BEEF-vdW gives Hf2ZrSnS8 [P2/m] (remark: doubtful: it includes the strain energy of another functional's geometry) an energy relative to the P2 order of -0.922 meV/atom.